HSE06-D3(BJ)//r²SCAN+rVV10 run on otherwise clean InAs(110), reaction H2(g) + Cl* → H* + HCl(g) (exchange with a surface group; the molecule's H atom bonds to the surface group's Cl atom, and the rest of the molecule stays on the surface) at a surface In atom, a neighbouring As bears H, 1.57 nm² cell (remark: not checked against measurements) finished: adsorption energy before reaction (negative if bound) = -0.14 eV, reaction energy from separated reactants to separated products = 1.25 eV, reaction energy ΔE, separated reactants → adsorbed products (before desorption) = 0.97 eV, product desorption energy = 0.28 eV
HSE06 run on In_Al point defect close to the interface of amorphous Al2O3 on amorphous In3GaZn2O8, 5.3 Å into the amorphous Al2O3 from interface 1, at a site bonded to 5 O, Fermi level at the VBM of amorphous In3GaZn2O8, against tetragonal In and fcc Al (remark: one site in one model; a hybrid's energy for a metal is a doubtful reference; not checked against measurements) finished: ΔHf (q = 0) = 4.71 eV
PBEsol on rescaled r²SCAN geometries run on trigonal Ni2Al3 (space group P-3m1), unsupported nanowire of diameter 0.47 nm with its axis along [10-10], made, modeled as a periodic Al5Ni4 cell of 9 atoms (remark: this method missed its lab check on elements' work functions; partly reconstructed from the ideal cut) finished: work function = 4.21 eV
r²SCAN+rVV10//rev-vdW-DF2 run on the reaction Ni(cyclo[C(CHCH3)CHCHCHCH])* → Ni* + cyclo[C(CHCH3)CHCHCHCH]* on Al-terminated NiAl(100) (remark: the same calculation in rev-vdW-DF2 missed its lab check; the saddle is mainly another motion than the bond's breaking) finished: energy barrier for the surface reaction from the adsorbed initial state = 0.74 eV
PBEsol on rescaled r²SCAN geometries run on cubic iridium (space group Fm-3m), cleavage fracture on a (111) plane decorated with Fe_Ir substitutional defects, Γ_Fe = 3.91 nm⁻² (1 per 4 primitive 2D cells), cell charge q = 0, cleaved between atomic planes spaced by 2.22 Å (remark: the same calculation in r2SCAN missed its lab check) finished: E_seg per Fe atom (bulk → relaxed cleavage surface, negative values weaken cohesion) = 0.10 eV, relative change in relaxed work of separation with respect to the pure crystal = 1.2 %
HSE06 run on monoclinic HfO2 (space group P21/c), W on Hf's site next to interstitial O, charge -1, spin 1/2, about C1 symmetry, nucleus: W with 8 O at 1.96 to 2.33 Å, part of the defect and with the most spin (remark: transition-metal guests' couplings missed their lab check; the orbital term is left out, and may be large; the isotropic part lacks core polarization; in a test radical the isotropic part was over 25% off the all-electron value) finished: axial part b of the tungsten-183 hyperfine interaction (A∥ = a_iso + 2b) = 31.8 MHz
PBEsol on r²SCAN geometries run on interstitial Co atom in amorphous SiOC with 9% C and no H, defect charge 0, energetically preferred site of each cell, arithmetic mean over cells (remark: not checked against measurements; the glass is a bond-switching model; an electronic state is unsure; this method may prefer other sites) finished: solution energy with respect to elemental bulk Co = 3.05 eV, E_sol vs. isolated Co atom = -2.77 eV
HSE06 run on h-boron nitride, Si(B)–Mg(B) complex, at the measured lattice, charge +1, spin 1/2, about C1 symmetry, nucleus: B with 3 N at 1.43 to 1.44 Å, 1.43 Å from the atom with the most spin (remark: in a test radical the isotropic part was over 25% off the all-electron value) finished: isotropic component of the boron-11 hyperfine interaction = -19.8 MHz, axial part b of the boron-11 hyperfine tensor (where A∥ = a + 2b) = 4.63 MHz
ωB97X-D3(BJ) run on gaseous Pt(MeCp)Me2(NH2)⁺, doublet, cation of: amidodimethyl(methylcyclopentadienyl)platinum finished: shortest center-to-ligand Pt-C distance = 2.076 Å, center-to-ligand d_max(Pt–C) = 2.324 Å, internuclear separation R(Pt–N) = 1.932 Å, C-Pt-C bond angle = 82 °, smallest C-Pt-MeCp angle = 123 degrees, largest C-Pt-MeCp angle = 124 degrees
r²SCAN+rVV10 run on NH2/H-terminated AlN(10-10) (one NH2 on each surface Al, one H on each surface N), band of the Hf-N stretch of N bonded to two C and Hf (mixed with the rock of CH3 bonded to N; rock of CH3 bonded to C; one mode per cell) at the reacting site after the step N-H* + Hf(NEtMe)4 → N-Hf(NEtMe)3* + HNEtMe, in-plane cell area of 0.9 nm² (remark: noisy force constants; the product may have lower forms) finished: longitudinal interatomic force constant (Cartesian IFC) of the bond = 12.6 eV/Å², band composition (share of the assigned motion) = 21 %
RPBE//rev-vdW-DF2 run on surface reaction HCOOH(ads) → HCO(ads) + OH(ads) on PF3-covered Rh(111) (3.0 PF3 per nm²), in-plane cell area 1.01 nm² (remark: the barrier may be too high, as the path starts above the reactants' lowest state; any barrier to entering the layer is left out) finished: transition-state level on the energy profile, with the gas-phase reactant as zero = 0.90 eV
rev-vdW-DF2 run on W–ring bond cleavage in adsorbed W(cyclo[CCHCHCHCHCH]) on W(110), giving W* and cyclo[CCHCHCHCHCH]* (remark: this method puts whole depositions too far uphill; an adsorbate's ring lies on the surface, and has nearly left its metal) finished: ΔE of reaction with adsorbates at infinite separation = 0.47 eV